First-principles data

When the (101) surface of Zr4CoGa (P4/mcc) (4.1 Å film) is calculated with HSE06 (remark: doubtful: it includes the strain energy of another functional's geometry), the specific surface energy is 1.73 J m⁻².
When ordered CuIn₀.₅Ga₁.₅Te₄ (F222) is calculated with MACE-MPA-0 (machine-learned potential), the enthalpy of formation is -0.27 eV per atom.
When PbSnSr₄S₆ (C2) is calculated with B3PW91 (remark: doubtful: it includes the strain energy of another functional's geometry), the energy of mixing ΔE_mix (reference states: Sr₂SnS₃ and Sr₂PbS₃, both in space group C2/c) is 0.064 meV per atom.
We ran sX-LDA on the (100) facet of InCdCsP₂ (C2/m) (20.5 Å thick film) and found that its IP is 3.97 eV.
We ran PBEsol on ordered Mg₀.₂₅Hg₀.₇₅S (P4̄m2) (remark: doubtful: two programs disagree under PBEsol) and found that its cell volume per atom is 24.8 Å3/atom.
We ran HSEsol on Ag5Al2 (I4/mmm) and found that its average DOS within approximately ±0.2 eV of the Fermi level is 0.228 states/eV per atom.
When the (110) facet of Zn₃Zr₂Hf (P4/mmm) (11.6 Å thick film) is calculated with vdW-DF-C09, the average DOS within approximately ±0.2 eV of the Fermi level is 0.870 states/eV per atom.
When a neutral As-site vacancy (6-fold site) in ZnSrBaAs₂ (Cmc2₁) (supercell of 30 atoms) is calculated with r2SCAN, the avg. 1NN radial relaxation around the defect (+ outward, − inward) is -0.065 angstrom and the largest host-atom relaxation distance is 0.230 angstrom.